{"formula": "monoclinic CaNdNiO6Ta", "sg": "Pc", "xc": "r²SCAN+U", "density ρ [g/cm³]": 7.15, "energy relative to competing phases [meV per atom]": -8}
{"formula": "monoclinic Ni2Mn5O12 (nickel manganese oxide)", "sg": "P2/m", "xc": "r²SCAN+U", "bulk modulus K [GPa]": 97}
{"formula": "Ca6Cu6BiSbP4", "sg": "Amm2", "xc": "r²SCANh", "calculated bandgap [eV]": 0.48}
{"formula": "cubic FeB2 (iron boride)", "sg": "P213", "xc": "r²SCAN", "enthalpy of formation [eV per atom]": 0.18}
{"formula": "monoclinic As2GaNaSr4Te3", "sg": "P21/c", "case": "neutral V(Te)", "xc": "r²SCAN+rVV10", "change in net magnetic moment per vacancy [μ_B]": 0.00}
{"formula": "orthorhombic La16Rh15In8C (lanthanum rhodium indium carbide)", "sg": "Imm2", "xc": "r²SCAN", "density ρ [g/cm³]": 8.38, "energy relative to competing phases [meV per atom]": 73, "cohesion energy [eV per atom]": 5.00, "D(EF) [per eV per atom]": 0.57}
{"formula": "rhombohedral KNdTe2 (potassium neodymium telluride)", "sg": "R-3m", "xc": "r²SCAN", "modulus of rigidity (G) [GPa]": 18, "E [GPa]": 44}
{"formula": "orthorhombic Rb2MgO2 (rubidium magnesium oxide)", "sg": "Ibam", "case": "(100) slab", "xc": "r²SCAN+rVV10", "specific surface energy [J/m^2]": 0.57}